DFT results

Within DFT-PBEsol, Mg2LaTaO6 (R-3) (at 10 GPa) is found to have a 50th-percentile optical transition energy of 8.236 eV.
BaCo2Si2 (I4/mmm, No. 139) was studied in DFT-r2SCAN, where its theoretical electronic band gap equals 0.0 eV.
Mn3FeCo12 (Im-3m) (on the lattice of Mn3FeIr12) was studied in DFT-PBEsol, where its spin polarisation in the vicinity of the Fermi level equals -69.09 %.
ZrSnSe2S2 (P-4, No. 81) (at 4.5 GPa) was studied in DFT-r2SCAN, where its cell volume per atom equals 26 Å³ per atom.
Within HSE06+D3(BJ), phenanthrene (C14H10) (at 6 GPa) (remark: doubtful: the cell isn't fully relaxed) is found to have a theoretical smallest direct gap of 3.163 eV.
Within PET-OMat-S (machine-learned potential), Pt3Pd7 (Amm2, No. 38) is found to have a heat of formation of 0.0 eV atom⁻¹.
Ge3Si3N8 (R3) was studied in GW (G₀W₀@r²SCAN), where its theoretical electronic band gap equals 5.2 eV.
Within TPSSh, Y2SeO6 (I-42m) (-3% biaxial strain in the (110) plane) is found to have a theoretical smallest direct gap of 4.919 eV.